Calculated properties

Formula, Symmetry, System, Theory, Remark, Result
cubic tungsten dinitride, Fd-3m, "N self-interstitial, μi fixed by the host's decomposition phases", r2SCAN with HSE06 band edges, further charges may be stable, "E_f(q = +1, EF = E_VBM) 0.95 eV; E_f(q = 0, EF = E_VBM) 1.71 eV"
monoclinic BaNbF7(10-1) surface, P21/m, "top layer F, then 2 F", r²SCAN, -, γ_surf 0.33 J/m²
cubic In3AlSb4, P-43m, "Sb self-interstitial, in the growth limit that most favours this defect", r2SCAN+rVV10 with HSE06 band edges, -, "E_f(q = +3, EF = E_VBM) 2.32 eV; E_f(q = +2, EF = E_VBM) 2.50 eV; E_f(q = +1, EF = E_VBM) 2.28 eV; E_f(q = 0, EF = E_VBM) 2.77 eV; E_f(q = -1, EF = E_VBM) 3.56 eV"
Ba2LaFe3O9, P-3m1, "(10-11) surface, ending in half a plane of FeO2 over Ba, from the bulk band edges", r²SCAN, -, electron affinity χ 3.96 eV
zircon-type yttrium arsenate, I41/amd, N at the O position, HSE06, -, (+/0) CTL above the VBM 1.41 eV; (+/0) CTL below the CBM 4.70 eV; (0/−) CTL above the VBM 2.99 eV; (0/−) CTL below the CBM 3.13 eV
rhombohedral Ba2AuAl, R3m, -, r2SCAN+rVV10, -, local magnetic moment on Au 0.03 μB; local magnetic moment on Al 0.06 μB
HfV2O7, Pa-3, interstitial Hf, r2SCAN with HSE06 band edges, further charges may be stable, emission FWHM at 300 K for hole capture in charge state +3 0.65 eV
orthorhombic ScFe2Si2(110) surface, Pbcm, "top layer Si, then Fe", r²SCAN, -, γ_surf 2.30 J/m²